AgCr$_{2}$Te$_{4}$ [Fd$\bar{3}$m, cubic], (110)-oriented surface, terminated by a half-occupied layer of Te, with Cr beneath
functional: r2SCAN+rVV10
workfunction: 4.76 eV

MgNiIr [Imma, orthorhombic], (101)-oriented surface, Mg-terminated, with NiIr$_{2}$ beneath
functional: r²SCAN
workfunction: 3.13 eV

Ni$_{3}$P$_{2}$ [C2/m, monoclinic], (201)-oriented surface, Ni-terminated, with P beneath
functional: r²SCAN
workfunction: 4.83 eV

Sr$_{3}$Rh$_{8}$B$_{6}$ [Fmmm, orthorhombic], (001)-oriented surface, SrB$_{2}$-terminated, with 3 Rh beneath
functional: r²SCAN
workfunction: 1.30 eV

RhSn$_{2}$ [I4/mcm, tetragonal], (100)-oriented surface, Sn-terminated, with Rh beneath
functional: r²SCAN
workfunction: 4.40 eV

ZnSnSbAs [R3m], (10-11) surface, ending in Zn over As
functional: r2SCAN+rVV10
workfunction: 4.41 eV

CaAg$_{4}$Sb$_{2}$ [R$\bar{3}$m, rhombohedral], (10$\bar{1}$1)-oriented surface, terminated by a half-occupied layer of Ca, with Ag beneath
functional: r²SCAN
workfunction: 3.64 eV

C40 TaSi2 [P6422], (10-10) surface, ending in 2 Si over Si
functional: r²SCAN
workfunction: 4.47 eV
measured: TaSi2 (P6222): work function 4.71 eV (298 K)

Ba$_{3}$AlO$_{5}$ [I4/mcm, tetragonal], (001)-oriented surface, terminated by a half-occupied layer of Ba$_{2}$O, with 2 O beneath
functional: r²SCAN
workfunction: 2.63 eV

Zr$_{3}$CN$_{2}$ [P$\bar{3}$m1, trigonal], (0001)-oriented surface, terminated by a half-occupied layer of Zr, with N beneath
functional: r²SCAN
workfunction: 3.80 eV

Li$_{3}$Ga$_{2}$ [R$\bar{3}$m, rhombohedral], (01$\bar{1}$2)-oriented surface, Li-terminated, with Li and Ga beneath
functional: r²SCAN
workfunction: 2.86 eV

GdPd2Ge2 [I4/mmm], (101) surface, ending in half a plane of Gd over Pd
functional: r²SCAN
workfunction: 3.56 eV

CaCuAs [P63/mmc], (0001) surface, ending in half a plane of Ca over CuAs
functional: r²SCAN
remark: The ionisation energy lies outside the usual range, so it may be wrong
workfunction: 1.82 eV

Fe$_{3}$Co [I4/mmm, tetragonal], (001)-oriented surface, terminated by 2 Fe, with FeCo beneath
functional: r²SCAN
workfunction: 3.72 eV

Sc6FeGa2 [P-62m], (11-20) surface, ending in 2 Sc over FeGa2
functional: r²SCAN
workfunction: 3.24 eV

HfRh$_{4}$Zn$_{2}$Ga [P4/mmm, tetragonal], (101)-oriented surface, terminated by a half-occupied layer of Zn, with Rh beneath
functional: r²SCAN
workfunction: 4.35 eV

UAu2In [Fm-3m], (111) surface, ending in half a plane of In over Au
functional: r²SCAN
workfunction: 4.30 eV

Y$_{2}$Ir$_{3}$Al [R$\bar{3}$m, rhombohedral], (10$\bar{1}$1)-oriented surface, Y-terminated, with Ir$_{2}$Al beneath
functional: r²SCAN
workfunction: 2.19 eV

hP16-tungsten triboride [P6$_{3}$/mmc, hexagonal], (0001)-oriented surface, terminated by a half-occupied layer of W, with 3 B beneath
functional: r²SCAN
workfunction: 4.75 eV

La$_{3}$InTe$_{2}$ [Immm, orthorhombic], (011)-oriented surface, Te-terminated, with La and Te beneath
functional: r2SCAN+rVV10
workfunction: 4.36 eV

ullmannite (nickel antimony sulfide), (100)-oriented surface, SbS-terminated, with Ni beneath
functional: r²SCAN
workfunction: 4.77 eV

CaCu5-type SrPt$_{5}$, (10$\bar{1}$1)-oriented surface, Pt-terminated, with SrPt$_{2}$ beneath
functional: r²SCAN
workfunction: 4.39 eV

BaLaPd$_{4}$Sn$_{2}$ [P$\bar{6}$m2, hexagonal], (0001)-oriented surface, Pd-terminated, with Sn beneath
functional: r²SCAN
workfunction: 4.53 eV

YGe$_{3}$ [Cmcm, orthorhombic], (010)-oriented surface, terminated by 2 Ge, with 2 Ge beneath
functional: r²SCAN
workfunction: 4.68 eV

HgIn$_{4}$Te$_{2}$Se [P2/m, monoclinic], (001)-oriented surface, terminated by a half-occupied layer of In, with HgTe beneath
functional: r2SCAN+rVV10
workfunction: 4.17 eV

TaW [Cmmm], (110) surface, ending in half a plane of W over Ta
functional: r²SCAN
workfunction: 4.44 eV

Ba$_{3}$GaO$_{5}$ [I4/mcm, tetragonal], (110)-oriented surface, terminated by 2 O, with Ba$_{2}$Ga$_{2}$O$_{4}$ beneath
functional: r²SCAN
workfunction: 5.60 eV

PdPtAgZn [P4mm, tetragonal], (100)-oriented surface, terminated by a half-occupied layer of PdPt, with AgZn beneath
functional: r²SCAN
workfunction: 4.44 eV

ThNi$_{2}$Si$_{2}$ [I4/mmm, tetragonal], (101)-oriented surface, Si-terminated, with Ni beneath
functional: r²SCAN
workfunction: 4.75 eV

molybdenum dinitride (MoN$_{2}$) [P$\bar{6}$m2, hexagonal], (10$\bar{1}$2)-oriented surface, N-terminated, with MoN beneath
functional: r²SCAN
workfunction: 5.21 eV

Zr$_{6}$CN [P$\bar{3}$1c, trigonal], (0001)-oriented surface, terminated by a half-occupied layer of N, with 3 Zr beneath
functional: r²SCAN
workfunction: 4.24 eV

TiFe$_{4}$Sn [F$\bar{4}$3m, cubic], (111)-oriented surface, Sn-terminated, with Fe beneath
functional: r²SCAN
workfunction: 4.58 eV